La1 Rh3 in R-3m (under 3 GPa) was studied in GGA-PBEsol, where its length of lattice vector a equals 5.244 Å, its cell parameter along the c axis equals 26.15 Å, its mass density equals 10.74 g cm⁻³, its average nearest-neighbor distance equals 2.713 Å, its shortest La–X distance (X in the first shell) equals 3.028 Å and its maximum distance from La to its first-shell neighbors equals 3.638 Å. In the lab, La1 Rh3 (PuNi3 type, high-temperature form, R-3m) at ambient pressure shows a = 5.326, c = 26.46 Å (X-ray diffraction). CuScAsCl in R3m was studied in DFT-LDA, where its mean atomic volume equals 21.2 Å³ per atom. RhCu3 in Cmmm (-0.75% biaxial strain in the (001) plane) was studied in PET-OMAD-S (machine-learned potential), where its lowest ω_opt(Γ) (< 0 if imaginary) equals 91.30 cm⁻¹. ScAl2InO6 in R3 was studied in r2SCAN meta-GGA (remark: doubtful), where its orientationally averaged effective hole mass (harmonic average) equals 4.091 m_e. A sheet of ordered BiSbTe1.5Se1.5 (ε_biax = +0.8% in plane) was studied in DFT-LDA, where its E_strain equals 1.010 meV/atom and its mean normal membrane stress (tension positive) equals 0.666 N/m. Within GGA-PBEsol, Co5 Cu1 in P-62m (+3.6% uniaxial strain parallel to [1-100]) (remark: doubtful) is found to have a longitudinal stress in uniaxial tension (+) or compression (−) of 8.181 GPa. LuAlO3 in P63/mmc was studied in PET-OMat-S (machine-learned potential), where its lowest ω_opt(Γ) (< 0 if imaginary) equals 80.02 cm⁻¹. Within DFT-LDA, Cu1 Na1 O1 in I4/mmm (-1% (001) biaxial strain) is found to have an effective mass of electrons of 0.61 m_e.